{"formula": "ordered ZrSe1.5S1.5", "case": "nanosheet", "xc": "r²SCANh", "calculated bandgap energy [eV]": 1.29}
{"formula": "tantalum pentoxide", "sg": "C2/m", "case": "relaxed from C2/m", "xc": "GGA-PBEsol", "ΔEf [eV per atom]": -2.77, "experimental value": "Ta2O5 (phase not stated): formation enthalpy -489 kcal/mol (298 K)"}
{"formula": "CdZnIn4O8", "sg": "F-43m", "xc": "GGA-PBEsol", "unit-cell edge length a [Å]": 9.078, "mass density [g cm⁻³]": 6.793, "average nearest-neighbor distance [Å]": 2.128}
{"formula": "Pt4TiTe6Se4", "sg": "P3m1", "xc": "vdW-DF-cx", "calculated bandgap energy [eV]": 0.00}